DFT results

Crystal	System	Method	Remark	Result
4-layer WSe$_{2}$ van der Waals homostructure in AbA-CaC-AcA-CaC registry	sites lettered from the bottom, anions in capitals	r2SCAN+rVV10	not checked against measurements	VBM at Γ relative to the vacuum level above -5.079 eV; share of the VBM partial charge density in layer 1 from the bottom 13 %; share of the VBM partial charge density in layer 2 from the bottom 42 %; share of the VBM partial charge density in layer 3 from the bottom 37 %; share of the VBM partial charge density in layer 4 from the bottom 9 %; conduction-band minimum (CBM) located 0.53 of the way from Γ to K, measured from the upper-surface vacuum level -3.819 eV
5-layer stack of WS2 in AbA CaC BcB CaC AcA stacking	sites lettered from the bottom, anions in capitals	LDA	not checked against measurements	valence-band maximum (VBM) vs. vacuum above the slab -5.297 eV; CB edge position vs. top vacuum level -4.345 eV
few-layer MoS$_{2}$ (N = 4, stacking order AbA BcB CbC AcA)	sites lettered from the bottom, anions in capitals	HSE06 on r2SCAN+rVV10 geometries	not checked against measurements	VBM at Γ relative to the vacuum level above -5.744 eV; share of the VBM partial charge density in layer 1 from the bottom 10 %; share of the VBM partial charge density in layer 2 from the bottom 40 %; share of the VBM partial charge density in layer 3 from the bottom 40 %; share of the VBM partial charge density in layer 4 from the bottom 10 %; K-point conduction-band minimum (CBM) measured from the upper-surface vacuum level -4.212 eV
5-layer stack of BN in Ab Ca Ab Bc Cb stacking	sites lettered from the bottom, anions in capitals	r2SCAN+rVV10	not checked against measurements	VB maximum position w.r.t. the vacuum above the slab (at 0.95 of the Γ→K segment) -5.890 eV; share of the VBM partial charge density in layer 1 from the bottom 14 %; share of the VBM partial charge density in layer 2 from the bottom 78 %; share of the VBM partial charge density in layer 3 from the bottom 7 %; share of the VBM partial charge density in layer 4 from the bottom 0.00 %; share of the VBM partial charge density in layer 5 from the bottom 0.00 %